Calculated properties

compound  system  method  remark  result
porous OSG low-k dielectric (SiCOH) with Si:CH3 = 3:2 (represented by Si27C18O45H54)  reaction Si-O + H2O → Si-OH + H-O of one molecule with one Si-O bond, at the TS geometry for scission of a representative 1.63 Å bond in a 133° Si–O–Si linkage, attacked Si attached to 3 O and 1 C, leaving-group O to 2 Si  r2SCAN+rVV10  the glass is a bond-switching model  Bader effective charge of the Si being attacked 3.13 e; q_Bader(leaving O) -1.55 e; partial charge (Bader) on the molecule's O -1.35 e; partial charge (Bader) on the transferred H 0.64 e
amorphous SiCN:H with a hydrogen content of 39 at.% (simulation cell Si36N22C28H54)  reaction Si-C + H2 → Si-H + H-C of one molecule with one Si-C bond, at one 1.92 Å bond picked as typical, with the attacked Si bonded to 2 N and 2 C, and the leaving C to 4 Si at angles of 98°, 106° and 108° to the bond, in the product  r2SCAN+rVV10  the glass is a bond-switching model  Bader effective charge of the Si being attacked 2.91 e; q_Bader(leaving C) -2.04 e; Bader charge of the molecule-derived attacking H -0.68 e; partial charge (Bader) on the transferred H 0.03 e